Simulation summary

LAK gives KHg2 in Imma, #74 (r2SCAN-relaxed structure, a < b < c) a ballistic conductance per unit area across the (001) plane of 0.377 ×10¹⁵ S/m², a ballistic conductance per unit area across the (100) plane of 0.410 ×10¹⁵ S/m², a ballistic conductance per unit area across the (010) plane of 0.452 ×10¹⁵ S/m², a ballistic conductance per unit area across the (110) plane of 0.424 ×10¹⁵ S/m², a ballistic conductance per unit area across the (101) plane of 0.394 ×10¹⁵ S/m² and a ballistic conductance per unit area across the (011) plane of 0.401 ×10¹⁵ S/m². HSE06 gives indium on a lattice site in Si (charge 0, spin 1/2, about Cs symmetry, nucleus: In with 4 Si at 2.52 to 2.60 Å, part of the defect, 2.6 Å from the atom with the most spin) (remark: the cell is far too small for this state) a local spin population from Voronoi analysis of 0.073 electrons, a p-orbital spin population in the atom's PAW sphere of 0.093 electrons and a d-orbital spin population in the atom's PAW sphere of 0.013 electrons. B2GP-PLYP-D3(BJ)//ωB97X-D3(BJ) gives the gas-phase dissociative ionization e⁻ + SiHMe3 → SiHMe2 + CH3⁺ + 2 e⁻ (remark: not checked against measurements) a 0 K thermochemical threshold energy of 13.56 eV. r2SCAN+rVV10 predicts that Al,Ta-codoped polar orthorhombic ZrO2 (Pca2₁) with 6.25% Al and 6.25% Ta on the cation sites (fully relaxed, one Zr28Al2Ta2O64 special quasirandom structure (SQS), single-domain, x_1 along the long axis and x_3 along P, with P referenced to fluorite) has a clamped-ion term e33^(0) of 0.61 C/m2, a relaxed-ion minus clamped-ion piezoelectric constant e33 of -2.49 C/m2 and a clamped-ion elastic stiffness C33 of 437 GPa. rev-vdW-DF2 predicts that H2 adsorbed on Si-terminated IrSi(011) (axes b < a < c) has a d(H–H) in the adsorbate of 0.75 Å. r2SCAN predicts that a Zn atom (neighbours O at 1.90, 1.97, 2.04 and 2.15 Å; H at 1.72 Å; nearest metal Zn at 2.76 Å; 1.72 Å from the defect) at interstitial H (charge 0; as H on metal; nearest metals Zn at 1.7 Å, In at 2.4 Å, Zn at 3.0 Å, In at 3.2 Å and Zn at 3.2 Å) in amorphous In-Ga-Zn-O (In:Ga:Zn = 4:2:3) (remark: a learned potential made the glass; the structure isn't a minimum in HSE06; this form is never the stable one in HSE06) has a l = 0 component of the spin population in the atom's PAW augmentation sphere of -0.018 electrons, a p-orbital spin population in the atom's PAW sphere of -0.001 electrons and a d-projected spin population within the atomic PAW sphere of 0.100 electrons. HSE06 at r2SCAN's lattice predicts that Mg on C's site next to N on C's site in C in Fd-3m (charge +1, C3v symmetry, atom: the defect's N, with 3 C and 1 Mg as neighbours) has an Einstein wavenumber ν̃_E in the stiffest direction with the remaining atoms held fixed of 972 cm-1. a collision-limit estimate on PBE0-D3(BJ) predicts that the gas-phase reaction HfCp2(OEt)2 → HfCp2(OEt) + OEt (remark: not checked against measurements) has an upper bound on log10(k∞/s⁻¹) at 200 °C of -22.6, an upper bound on log10(k∞/s⁻¹) at 300 °C of -15.0 and an upper bound on log10(k∞/s⁻¹) at 400 °C of -9.7. r2SCAN+rVV10 gives a free-standing β-Ga2O3 (100) slab (C2/m phase) with 6 cation layers (2×1 slab with H2O adsorbed on both sides, 1 per 35 Å² on each, indexed to a 12.2 × 3.0 × 5.8 Å cell) (remark: not checked against measurements) a layer-resolved ECoN averaged over both slab faces, cation layer 1 from the surface of 4.7, a layer-resolved ECoN averaged over both slab faces, cation layer 2 from the surface of 4.9 and a layer-resolved ECoN averaged over both slab faces, cation layer 3 from the surface of 4.9. transition-state theory on r2SCAN+rVV10 (no better than guessing on published processes) gives the initial uptake of bis(2,4-dimethylpentadienyl)ruthenium with no inhibitor on Cu2O(100) model of Cu native oxide with 5.6 bridging OH nm⁻² compared with amorphous SiO2 with 4.1 OH nm⁻² (under 10 Pa of precursor) (remark: this method missed its lab check on sticking probabilities; first steps on ideal surfaces, not a film's selectivity; one patch of a glass that a learned potential made; the slab has a lower form; this approach missed its lab check on selectivity; uptake on SiO2 is rough; uptake on oxidised Cu may be too low) a log₁₀(r(oxidised Cu)/r(SiO2)), T = 150 °C of 3.0, a log₁₀(r(oxidised Cu)/r(SiO2)), T = 250 °C of 1.6 and a log₁₀(r(oxidised Cu)/r(SiO2)), T = 350 °C of 1.3. PBEsol predicts that Ru at the Cu(111)/β-Si3N4(0001) coincidence interface (one solute per 0.50 nm² of interface, lattice-matched at 9:1 surface cells with a 0° twist, mismatch strain of -0.3% and -0.3% taken up by Si3N4) (remark: the same calculation in r2SCAN missed its lab check; an idealized interface, with no sites tried inside the Si3N4; the conductor would break within itself first; the fracture surfaces are metastable; includes a transfer of charge that parted faces wouldn't have) has a ΔW_sep per solute atom (Rice-Wang), solute on the Si3N4 fracture surface, negative for embrittlement of 1.07 eV. DD-PBE0 on HSE06 geometries predicts that interstitial Zr in monoclinic ZrO2 in P21/c (charge +1, spin 1/2, about C1 symmetry, nucleus: Zr with 7 O at 2.05 to 2.28 Å, 5.32 Å from the atom with the most spin) (remark: hardly checked against measurements for such a metal; the orbital term is left out, and may be large; the isotropic part lacks core polarization) has an anisotropic component (A∥ − A_iso)/2 of the ⁹¹Zr hyperfine tensor of -0.50 MHz. HSE06 on r2SCAN+rVV10 geometries predicts that antipolar orthorhombic (Pbca) ZrO2 with La on 6.25% of the cation sites, Ce on 3.12% of the cation sites and compensating vacancies on 1.56% of the O sites (stress-free, one quasi-random Zr29La2CeO63 cell) (remark: not checked against measurements) has a relative energy with respect to the ferroelectric Pca2_1 phase of 0.3 meV per formula unit. r2SCAN+rVV10//rev-vdW-DF2 gives an adlayer of MoCp on Si-terminated Mo3Si(110) (in-plane cell area 1.35 nm²) (remark: not checked against measurements; at best metastable in rev-vdW-DF2; a forced packing, past saturation) an average formation energy per adsorbate at a coverage of 5.9 nm⁻², relative to bulk Mo and gas-phase CH4 and H2 of 7.55 eV. HSE06 on r2SCAN geometries predicts that an O atom (bonded to 3 In at 2.09 to 2.18 Å) in amorphous In-Ga-Zn-O (In:Ga:Zn = 10:1:1) (sample 2, generated by quenching, no defect introduced) (remark: such values missed their lab check; a learned potential made the glass) has a ¹⁷O QCC (C_Q) of 5.44 MHz. PBE0-D3(BJ) on r2SCAN+rVV10 geometries gives one He atom in sp²-bonded amorphous BN (bottleneck of one cell, ring atoms: 8 B and 8 N, center to nearest atom of unperturbed glass: 2.03 Å, shortest contact: 2.17 Å for He–B) (remark: not checked against measurements; the glass is a bond-switching model) an activation energy of permeability (peak of the lowest-barrier path across the glass, gas-phase reference) of 0.37 eV and a percolation barrier for diffusion through the glass, measured from the deepest site of 0.38 eV. PBEsol gives the band of the bend of OH bonded to three In (the lower in wavenumber of 2 such; 3 modes per cell) at the reacting site after the step O-H* + HfCl4 → O-HfCl3* + HCl on hydroxylated bixbyite In2O3(111), with 3.4 bridging OH per nm² (1.8 nm² cell) (remark: not checked against measurements; the product may have lower forms) an IR intensity per cell from the dynamic dipole normal to the surface of 14 km/mol. harmonic transition-state theory on r2SCAN+rVV10//rev-vdW-DF2 predicts that the reaction CH3NCH2CH* → CH3N* + CH2CH* on Ni/Si-terminated NiSi(111) (remark: the same calculation in rev-vdW-DF2 missed its lab check on barriers) has a decadic logarithm of the forward rate coefficient in s⁻¹ at 200 °C of -1.6, a decadic logarithm of the forward rate coefficient in s⁻¹ at 300 °C of 1.0, a decadic logarithm of the forward rate coefficient in s⁻¹ at 400 °C of 2.8 and a log₁₀(k_−1/s⁻¹), reverse step, per site with θ = 1 for each reacting adsorbate, T = 300 °C of -5.6. r2SCAN predicts that the O-site N dopant in amorphous InGaZnO (In/Ga/Zn = 2/3/1) (O site, original bond lengths 1.98 Å (Ga) and 2.14, 2.20, 2.28 Å (In)) (remark: a learned potential made the glass; not checked against measurements, and a related check on crystals missed; a single hole may be bound too weakly; one site in one model) has an effective correlation energy U of -0.79 eV. ωB97M-V/SMD//B3LYP-D4 with 12 explicit outer waters and a learned potential's vibrations predicts that the aqueous conversion of [Pb(C2H4NO2)(H2O)3]⁺ (square pyramidal, singlet, ligand bound by 1 amine N and 1 carboxyl O) to [Pb(C2H4NO2)(H2O)2]⁺ (seesaw, singlet, ligand bound by 1 amine N and 1 carboxyl O) (balanced by liquid water; ligand, in any protonation state: glycinate) (remark: not checked against measurements; unsure by about 10 kJ/mol) has a standard Gibbs energy difference (products − reactants) at 25 °C of 8.0 kJ/mol. HSE06 on r2SCAN geometries gives an In atom (neighbours O at 2.03, 2.09, 2.20, 2.24 and 2.34 Å; nearest metal Zn at 2.88 Å; 2.65 Å from the defect) at interstitial H (charge +1; as a hydroxyl; nearest metals Zn at 2.5 Å, Zn at 2.6 Å, In at 2.7 Å, Zn at 2.9 Å and Zn at 3.0 Å) in a-InGaZnO4 (cooling rate 3 K/ps) (remark: such values missed their lab check, which had only other elements; a learned potential made the glass) an indium-115 quadrupolar coupling C_Q of -339 MHz and an electric field gradient asymmetry parameter of 0.18. PBEsol gives the band of the Si-O stretch of O bonded to Al and Si (mixed with the Al-O stretch of O bonded to Al and Si; one mode per cell) at the reacting site after the step O-H* + SiMe3(NMe2) → O-SiMe3* + HNMe2 on amorphous Al2O3 with 7.2 OH per nm² (1.1 nm² cell) (remark: one small patch, and a learned potential made the glass; the product may have lower forms) a mean bond length ⟨r⟩ of the stretching bonds of 1.630 Å. PBEsol predicts that a cluster of 6 Rh atoms on the clean rutile TiO2(110) surface (no reaction with the surface) (remark: the same calculation in r2SCAN+rVV10 missed its lab check; the program warned about an electronic state; depends on the slab's thickness) has an energy of the heaped or upright form less the flat-lying form of -1.41 eV. DD-RSH-CAM gives a silver substitutional on cadmium in zinc-blende CdS in F-43m, #216 (remark: a charge may not be stable; a lower state may be missing; this method missed its lab check on levels) an emission FWHM at room temperature for electron capture in charge state 0 of 0.30 eV.